| crystal | symmetry | functional | calculated bandgap energy [eV] |
|---|---|---|---|
| Na2TaVO6 | R3 | DFT (r2SCAN) | 2.3 |
| TlIn2Cl3 | C2/m | vdW-DF-cx | 1.4 |
| ZnTi3Nb2O12 | Cmmm | hybrid DFT (HSE06) | 3.4 |
| La2GeI2 | R-3m | hybrid DFT (HSE06) | 0.7 |
| Mg7HgTa4O18 | P3 | hybrid DFT (HSE06) | 4.7 |
| Rb2ZrO3 | Cmc2_1 | hybrid DFT (HSE06) | 5.1 |
| half-Heusler LuPtSb | F-43m | DFT (r2SCAN) | 0.1 |
| YIr3GaSi | C2/m | DFT (r2SCAN) | 0.0 |
| Cs3IO5 | Cmcm | hybrid DFT (HSE06) | 4.1 |
| Ba2La2Bi3 | R-3m | r2SCAN+rVV10 | 0.0 |
| Si2O3 | R-3c | DD-RSH-CAM | 7.9 |
| Na2ZnSiSe4 | I-4 | hybrid DFT (HSE06) | 3.3 |